Calculated properties

| crystal | symmetry | case | method | pair binding energy (negative = bound) [eV] |
|---|---|---|---|---|
| Ti11PbAl4O2 | P4mm, No. 99 | intermediate pair | PBEsol | 0.037 |